Computed values

At the DFT-r2SCAN level, a neutral C$_\text{i}$ center in K$_{2}$PdC$_{2}$ (P$\bar{3}$m1) (30-atom simulation cell) shows a maximum host-atom displacement of 1.572 Å. At the DFT-PBEsol level, a neutral O interstitial in A15 Mo3Si (Pm-3n) (32-atom cell) shows a maximum host-atom displacement of 0.444 Å. At the DFT-PBEsol level, a neutral F$_\text{i}$ center in ordered Sn$_{0.75}$Ge$_{0.25}$O$_{2}$ (Pmmm) (24-atom simulation cell) shows a maximum host-atom displacement of 0.877 Å. At the DFT (LDA) level, a neutral N$_\text{i}$ center in YAl$_{2}$In$_{2}$N$_{5}$ (R3m) (40-atom simulation cell) shows a maximum host-atom displacement of 0.654 Å.